Q: What does r²SCAN+rVV10 give for cubic rocksalt (B1) AlN with 16.7% yttrium substitution on the cation sublattice (zero stress, one Al40Y8N48 special quasirandom structure (SQS))?
A: The average QTAIM atomic charge of Al is 2.52 e, the average QTAIM atomic charge of Y is 1.98 e and the average QTAIM atomic charge of N is -2.43 e.

Q: What does ωB97M-V//ωB97X-D3(BJ) give for the gas-phase dissociation Ru(allyl)Br(CO)3⁺ → Ru(allyl)Br(CO)2 + CO⁺ (remark: not checked against measurements)?
A: The ΔE of dissociation at 0 K is 7.36 eV.

Q: What does rev-vdW-DF2 give for atomic O on O-precovered Rh(111) (9.9 O/nm²) (periodic surface cell of 1.01 square nanometres)?
A: The net adsorbate charge (Bader partitioning of the electron density) is -0.66 e, the change in surface work function after adsorption is 0.04 eV and the top harmonic vibrational frequency of the adsorbed species is 493 cm-1.

Task: estimate the hybrid DFT (HSE06) result for Sb on S's site in free-standing monolayer 2H-MoS2 (remark: such sites, shapes and spins missed their lab check).
Answer: net spin magnetic moment (q = +1) 2 μB, nearest-neighbor distance of the Sb atom (to Mo) in the +1 charge state 2.83 angstrom, QB(Sb) at q = +1 0.39 e, net spin magnetic moment (q = 0) 1 μB, nearest-neighbor distance of the Sb atom (to Mo) in the 0 charge state 2.75 angstrom and QB(Sb) at q = 0 0.25 e

Q: What does PBE0-D3(BJ)/SMD//B3LYP-D4 give for the aqueous cleavage of the Si-N bond of Si(NH2)-NH at a corner of the cage Si4(NH)6, whose other corners bear H (a cluster model of silicon nitride) by acid hydrolysis with H3O⁺ (3 further explicit waters, etchant at 1 mol/L, associative path) (remark: this method missed its lab check; ωB97M-V's Si-N barriers are far below those from measured etch rates)?
A: The Δ‡G at 25 °C (greatest increase from the reactants or any preceding local minimum) is 23.8 kJ/mol and the base-10 logarithm of the per-bond Eyring rate in s⁻¹ at 25 °C and an etchant concentration of 1 mol L⁻¹ is 8.6.

Q: What does r²SCAN+rVV10 with HSE06 band edges give for the point defect Mg_i in α-SnO (chemical potentials referenced to the elemental phases) (remark: an unsure finite-size correction; a lower state may be missing; not checked against measurements)?
A: The defect formation energy at mid-gap is 0.86 eV and the equilibrium charge state for a mid-gap Fermi level is 2 e.

Q: What does r²SCAN+rVV10 give for a single N atom on a freestanding h-BN monolayer with one B vacancy (remark: barely checked against measurements)?
A: The binding energy at the most stable site (relative to the free atom, positive if bound) is 8.09 eV, the energy relative to ½ N2 (at its deepest site) is -3.31 eV and the energy relative to an adatom on the pristine sheet (at its deepest site) is -7.91 eV.

Task: estimate the transition-state theory on r²SCAN+rVV10 result for tetrakis(dimethylamido)hafnium adsorbed on a full inhibitor layer of butanal (bound by butanal → C4H7O* + H*; 3.8 per nm²), less one molecule per cell, on bare C54-TiSi2(001) (1.57 nm² cell, gas at 10 Pa) (remark: not checked against measurements; the inhibitors move aside, over an unknown barrier; the slab has a lower form; with estimated vibrations).
Answer: log10 θ_mol,eq (fractional, non-reactive) at 250 °C -5.2

Q: What does LAK on r²SCAN geometries give for an O atom (bonded to 1 In and 2 Ga; 3.64 Å from the defect) at an O vacancy holding two H (charge +2; as one H on metal and a hydroxyl; the missing O was bonded to 3 Zn; nearest metals Zn at 1.8 Å, Zn at 2.2 Å, Zn at 2.5 Å, Zn at 3.2 Å and In at 3.7 Å) in a-InGaZnO4 obtained at a quenching rate of 270 K ps⁻¹ (remark: such values missed their lab check; a learned potential made the glass)?
A: The ¹⁷O quadrupolar coupling constant C_Q is 4.22 MHz.

Task: estimate the r²SCAN ΔSCF on r²SCAN+rVV10 geometries result for a surface N atom (bonded to 2 Si; accepting an H bond from N; 1.8 Å below the adsorbate-free surface's top heavy atom) beside intact adsorbed BuNH2 on NH2/NH-terminated a-Si3N4 (4.3 NH2 nm⁻², 4.3 NH nm⁻²) (coverage 0.86 × 10¹⁴ cm⁻²) (remark: its lab check passed, but had no case like this; one small patch, and a learned potential made the glass; the surface is metastable, as it has a lower form; a bond of the surface opens).
Answer: N 1s BE (vs. E_vac of the adsorbate-free surface, one-point calibration to experiment) 399.43 eV, N 1s BE shift from the substrate signal -1.59 eV, initial-state part of BE(N 1s) − BE(substrate N 1s) -1.48 eV and final-state contribution to the N 1s core-level shift relative to the substrate peak -0.11 eV

Task: estimate the CCSD(T)//ωB97X-D3(BJ) result for the gas-phase dissociative ionization e⁻ + iBu → Me2C=CH2⁺ + H + 2 e⁻ (parent molecule: isobutyl radical) (remark: not checked against measurements).
Answer: 0 K thermochemical limit for the reaction 10.45 eV

Task: estimate the LAK on r²SCAN geometries result for an O atom (bonded to 1 In, 2 Ga and 1 Zn; 3.45 Å from the defect) at interstitial H (charge +1; as a hydroxyl; nearest metals Ga at 2.4 Å, Zn at 2.8 Å, In at 2.8 Å, In at 3.4 Å and In at 3.5 Å) in amorphous InGaZnO_x (In/Ga/Zn molar ratio 2/3/1) (remark: such values missed their lab check; a learned potential made the glass).
Answer: ¹⁷O quadrupolar coupling constant C_Q -2.11 MHz

Task: estimate the PW6B95-D3(BJ)//ωB97X-D3(BJ) result for the gas-phase abstraction reaction of H atoms with NbCl5 to give NbCl4 and HCl (remark: the same calculation in ωB97M-V missed its lab check on transition metals' reaction enthalpies).
Answer: H(products) − H(reactants) at 298 K -146.8 kJ/mol

Q: What does DFT (r2SCAN) give for NaCl-type AlN with 8.33% Zn and 4.17% V substitution on the cation sublattice (zero stress, one Al42Zn4V2N48 special quasirandom structure (SQS)) (remark: not checked against measurements)?
A: The lattice parameter a is 4.072 angstrom.

Q: What does rev-vdW-DF2 give for AlHI/IrAl(110) with mixed Al/Ir termination (remark: a bond is so stretched that an adsorbate may be little more than its pieces; some starts fell apart, so it may be short-lived)?
A: The closest Al(ads)–Ir(surf) contact is 2.38 angstrom, the shortest adsorbate-surface Al-Al bond length is 2.92 angstrom, the closest H(ads)–Ir(surf) contact is 1.64 angstrom and the adsorbate Al–I bond length is 2.47 angstrom.

Task: estimate the r²SCAN+rVV10 result for wurtzite Zn0.67Mg0.33O:Sn with 2.08% cation-site substitution and 2.08% of cation sites vacant for charge compensation (zero stress, one Zn30Mg16SnO48 special quasirandom structure (SQS)).
Answer: mean in-plane Born effective charge of O (plane normal to c) -1.96 e and average Born effective charge of O along the c axis -2.04 e

Task: estimate the PBEsol on r²SCAN+rVV10 geometries result for a freestanding (001)-oriented HfO2 thin film 6 cation layers thick, cut from the ferroelectric orthorhombic Pca2_1 phase (polar c axis, F⁻ adsorption on the positive face and F-for-O substitution on the negative face, 1 of each per 26 Å² surface cell) (remark: not checked against measurements; rough, as the bare film leaves this phase).
Answer: surface charge-pair formation energy E_f with respect to the clean film (per pair, HF in, H2O out, favorable if negative) -1.265 eV

Task: estimate the hybrid DFT (HSE06) result for BaZnSn (space group P63/mmc) (r2SCAN structure).
Answer: ρλ along the a axis at constant λ 113 ×10⁻¹⁶ Ω m², product of bulk resistivity and electron mean free path for current along c, with constant mean free path 274 ×10⁻¹⁶ Ω m² and resistivity-mean free path product ρλ in the constant-λ approximation (from the orientationally averaged conductivity) 141 ×10⁻¹⁶ Ω m²

Task: estimate the RPBE result for C2H2 adsorbate on a clean CoSi2(111) substrate ending in a Si/Co/Si trilayer (adsorbed as the whole molecule, 0.91 per square nanometre) (remark: not checked against measurements).
Answer: adsorbate binding energy Eb (more negative = stronger binding) -2.00 eV

Q: What does scalar-relativistic r²SCAN give for an isolated system of one neutral copper atom and one neutral cesium atom (lowest unrestricted SCF solution located) (remark: the basis may hold a barely bound electron too tightly)?
A: The N↑ − N↓ at 0.4 Å separation is 0.00.

Task: estimate the HSE06 + Boltzmann transport with a constant mean free path result for MoAl5 (space group P6_322) (structure optimized with r2SCAN) (remark: the same calculation in r2SCAN missed its lab check; a component's sign depends on the scattering that is assumed).
Answer: ordinary Hall coefficient R0 at 295 K in a weak field parallel to a (negative for electron-like carriers) -4.01 ×10⁻¹⁰ m³/C, ordinary weak-field Hall coefficient at 295 K with the field along the c axis (negative for electron-like carriers) 0.777 ×10⁻¹⁰ m³/C and orientation-averaged normal Hall coefficient at 295 K (low field, negative for n-type conduction) -2.41 ×10⁻¹⁰ m³/C

Task: estimate the ωB97M-V//ωB97X-D3(BJ) result for the gas-phase dissociative electron attachment e⁻ + CuCl(OH) → CuCl + OH⁻ (remark: not checked against measurements; the double hybrid and the other functionals disagree).
Answer: 0 K thermochemical limit for the reaction 0.75 eV

Task: estimate the B2GP-PLYP-D3(BJ)//ωB97X-D3(BJ) result for the gas-phase dissociative ionization e⁻ + C2HF3 → CF2=CH + F⁺ + 2 e⁻ (parent molecule: trifluoroethylene) (remark: this method's mean absolute error is over its lab check's limit).
Answer: 0 K thermochemical limit for the reaction 22.44 eV

Task: estimate the ωB97M-V//ωB97X-D3(BJ) result for the reaction AlF(NH2)2⁺(g) → Al(NH2)2(g) + F⁺(g) (remark: not checked against measurements).
Answer: ΔE of dissociation at 0 K 14.83 eV